Crystal  System  Method  Remark  E_surf [J m⁻²]
tetragonal Cr₂B(101) slab  9.8 Å slab  hybrid DFT (HSE06)  doubtful: it includes the strain energy of another functional's geometry  3.74